Calculated properties

Task: estimate the DFT-PBEsol result for Ge3Sb4 in Fd-3m (remark: without LO-TO splitting).
Answer: highest phonon wavenumber at q = 0 (without LO–TO splitting) 187 1/cm

Q: What does DFT-r2SCAN give for LiMgRhH6 in F-43m (remark: without LO-TO splitting)?
A: The highest phonon wavenumber at q = 0 (without LO–TO splitting) is 2078 1/cm.

Task: estimate the DFT-r2SCAN result for InGa2AlSb4 in P-42m (remark: without LO-TO splitting).
Answer: highest phonon wavenumber at q = 0 (without LO–TO splitting) 310 1/cm

Task: estimate the DFT-PBEsol result for L12 AlCu3 (under an applied pressure of 3 GPa) (remark: without LO-TO splitting).
Answer: highest phonon wavenumber at q = 0 (without LO–TO splitting) 314 1/cm

Q: What does PET-MAD-S 1.6 (machine-learned potential) give for Nb2W3Mo4 in P-3m1 (+1% (0001) biaxial strain, out-of-plane dimension fixed) (remark: without LO-TO splitting)?
A: The highest phonon wavenumber at q = 0 (without LO–TO splitting) is 214 1/cm.

Task: estimate the PET-MAD-S 1.6 (machine-learned potential) result for Rb2AuBr in Cmcm (lattice parameters set to Rb2AuCl values) (remark: without LO-TO splitting).
Answer: highest phonon wavenumber at q = 0 (without LO–TO splitting) 122 1/cm

Task: estimate the DFT-PBEsol result for ordered InAs0.4Sb0.6 in R3m (biaxial ε∥ = +0.75%, (11-20) plane) (remark: without LO-TO splitting).
Answer: highest phonon wavenumber at q = 0 (without LO–TO splitting) 203 1/cm

Q: What does PET-OMAD-S (machine-learned potential) give for HfGeTe in P4/nmm (remark: without LO-TO splitting)?
A: The highest phonon wavenumber at q = 0 (without LO–TO splitting) is 197 1/cm.